Calculated properties

At the r2SCAN meta-GGA level, Pt2CoGa in I4/mmm shows a C_abs/V of a small sphere in water (400–700 nm) of 13 μm²/μm³ and a C_abs/V of a small sphere in water (700–1350 nm) of 5.2 μm²/μm³.
At the r2SCAN meta-GGA level, Sr₅La in Amm2, orthorhombic shows an electron occupation of the 5d subshell per lanthanum atom of 2.6, a band center ε_5d − EF of occupied La states of -0.67 eV, an electron occupation of the 4f subshell per lanthanum atom of 0.1 and a band center ε_4f − EF of occupied La states of -0.53 eV.
At the r²SCAN+rVV10 level, (HNO₃)(XeF₂) in Pnma, orthorhombic shows a cohesive energy per atom with spin-orbit coupling (SOC) of 2.77 eV/atom.
According to r2SCAN meta-GGA, La₂₁Mn₈Si₇C₁₂ in Fm3̄m, cubic has a dNN(Mn–C) of 1.90 angstrom, a dNN(La–C) of 2.62 angstrom and a dNN(La–Si) of 3.24 angstrom.